First-principles data

Within r²SCAN, a vacancy of O next to interstitial H in ZrSiO4 [I41/amd] (charge -1, atom: O with 1 Si at 1.62 Å and 2 Zr at 2.25 to 2.34 Å, 4.1 Å from the defect) (remark: the vacancy's electrons may be shared out unevenly) is found to have a net Bader charge on O in the ground state of -1.50 e and a Δq_Bader(O) relative to the pristine bulk of -0.02 e.
Within r²SCAN on r²SCAN+rVV10 geometries, a surface O atom (bonded to Si, and to Hf of the adsorbate; 0.4 Å below the adsorbate-free surface's top heavy atom) beside the adsorbed product of the step O-Hf(C5H5)(NMe2)2* + N2H4 → O-Hf(C5H5)(NMe2)(NHNH2)* + HNMe2 (earlier: HfCp(NMe2)3 binds at O-H and loses NMe2 as HNMe2) on α-cristobalite SiO2(101) slab with single (Q3) silanols at a coverage of 4.9 nm⁻² (coverage 0.61 per nm²) (remark: the product may have lower forms) is found to have an O Bader charge (ground state) of -1.47 e and a Bader charge of O with the core hole (hole charge included) of -0.84 e.
A surface O atom (bonded to 3 Hf, and to Zr of the adsorbate; 0.4 Å below the adsorbate-free surface's top heavy atom) beside intact adsorbed Zr(NMe2)4 on bare monoclinic HfO2(-111) (coverage 0.76 per nm²) was studied in r²SCAN on r²SCAN+rVV10 geometries, where its O Bader charge (ground state) equals -1.38 e and its Bader charge of O with the core hole (hole charge included) equals -0.84 e.
An O atom (bonded to C; O-C 1.15 Å) of intact adsorbed Mo(CO)6 on clean (100) surface of MgO (coverage 0.71 per nm²) was studied in r²SCAN on r²SCAN+rVV10 geometries (remark: a bond of the surface opens), where its O Bader charge (ground state) equals -1.16 e, its Bader charge of O with the core hole (hole charge included) equals -0.69 e and its change in adsorbate Bader electron population from the ground state to the core-hole state (overestimates electron transfer) equals 0.16.